Calculated properties

1. Cu<sub>2</sub>CdGeTe<sub>4</sub> in #121, molybdenum-for-cadmium substitution, 1 out of 5: vdW-DF2 (remark: doubtful: the moment doesn't fit the electron count, so bands are partly filled on this k-mesh) net spin magnetisation per cell 1.495 μ_B, highest spin magnetic moment among all atomic sites 0.901 μ_B
2. Bi<sub>5</sub>SbS<sub>4</sub>Te<sub>5</sub> in #8: HISS+SOC (remark: doubtful: the gap is so narrow that the bands may be inverted) hole effective mass (harmonic mean over directions) 0.230 m0
3. MgLa<sub>2</sub>Al in #123, neutral magnesium on the aluminum site, 32 atoms/cell: DFT-HSE06 mean density of states in a window of roughly ±0.4 eV centred on E<sub>F</sub> 0.653 states/eV per atom
4. ordered Hf<sub>2.5</sub>Zr<sub>0.5</sub>AlC in #38: DFT-PBEsol V/N 17.1 Å3/atom
5. potassium hexafluoroarsenate(V) in #12: DFT-HSE06 a-axis length 7.954 Å, length of lattice vector b 7.782 Å, lattice parameter c 5.232 Å, crystal density 2.910 g cm⁻³, avg. NN distance r<sub>NN</sub> 1.869 Å, lattice angle β of the conventional cell 126.5 degrees
6. Cs<sub>2</sub>RbAsF<sub>6</sub> in #225: DFT-HSE06 calculated E<sub>g</sub>^dir 5.843 eV
7. FeAuSb4 in P21/c, (010) surface, 12.8 Å film: MACE-MPA-0 (machine-learned potential) surface formation energy 0.52 J m-2
8. TiIr<sub>2</sub>In in #123, neutral nitrogen interstitial, supercell size: 32 atoms, reference: pure elements: r2SCAN+D3(BJ) formation energy E<sub>f</sub> -0.09 eV
9. Ti<sub>2</sub>Pd<sub>3</sub>(100) slab in #63, thickness t = 14.1 Å: DFT-PBEsol mean density of states in a window of roughly ±0.2 eV centred on E<sub>F</sub> 1.227 states/eV per atom
10. LaN<sub>2</sub> in #139, neutral lanthanum self-interstitial, 24-atom cell, La-rich growth conditions: DFT-r2SCAN formation energy E<sub>f</sub> 4.98 eV
11. Ti<sub>5</sub>Co<sub>3</sub> in #193, neutral oxygen interstitial, 32-atom cell, Ti-rich growth conditions: DFT-PBEsol formation energy E<sub>f</sub> -5.86 eV
12. ScPd<sub>5</sub>Si in #123, neutral scandium monovacancy, 28 atoms/cell: r2SCAN+SOC mean density of states in a window of roughly ±0.4 eV centred on E<sub>F</sub> 0.356 states/eV per atom
13. MgVO<sub>3</sub> in #63, manganese-for-magnesium substitution, 1 out of 6: r2SCAN+rVV10 ΔE<sub>sub</sub> 2.10 eV
14. Cs<sub>2</sub>SiH<sub>6</sub>(110) slab in #225, thickness t = 5.9 Å: DFT (LDA) IP 3.76 eV
15. Mn<sub>7</sub>FePd<sub>6</sub>Ni<sub>2</sub> in #5: DFT-r2SCAN (remark: not the ground state; doubtful: it relaxed to a cell whose proportions differ from the given one's by over 8%) mean density of states in a window of roughly ±0.4 eV centred on E<sub>F</sub> 0.447 states/eV per atom, spin polarization near E<sub>F</sub> -39.61 %, highest spin magnetic moment among all atomic sites 4.175 μ_B, alloy formation enthalpy from the I4/mmm parent compounds Mn<sub>4</sub>Pd<sub>3</sub>Ni and Fe<sub>4</sub>Pd<sub>3</sub>Ni 14.69 meV atom⁻¹
16. Hf4RhCu in P4/mmm: DFT-PBEsol V/N 18.2 Å3/atom
17. ZrTi3Te8 in R-3m, sheet, 2 layers: DFT (LDA) cleavage energy 0.22 J m-2
18. LuIrAl in P-62m: vdW-DF-C09 (remark: doubtful: it includes the strain energy of another functional's geometry) E<sub>form</sub> -0.92 eV per atom
19. fluorite-type cobalt disilicide, gallium-for-cobalt substitution, 1 out of 8: OFR2 (remark: doubtful: it includes the strain energy of another functional's geometry) ΔE<sub>sub</sub> 2.45 eV
20. ZrTiSe4 in P2/m, Nb substituting for Zr, 1 in 4: HSEsol mean density of states in a window of roughly ±0.4 eV centred on E<sub>F</sub> 0.280 states/eV per atom
21. Mg2ScZn in F-43m: HSE12s mean density of states in a window of roughly ±0.4 eV centred on E<sub>F</sub> 0.359 states/eV per atom
22. TiCrIrZn(110) slab in #216, thickness t = 8.5 Å: DFT (LDA) workfunction 4.87 eV
23. MgGeNb<sub>2</sub>O<sub>8</sub> in #8, titanium-for-niobium substitution (site 2 of 2), 1 out of 8: DFT-PBEsol highest spin magnetic moment among all atomic sites 0.079 μ_B
24. niobyl arsenate(100) slab in #85, thickness t = 9.9 Å: DFT-PBEsol surface formation energy 1.10 J m-2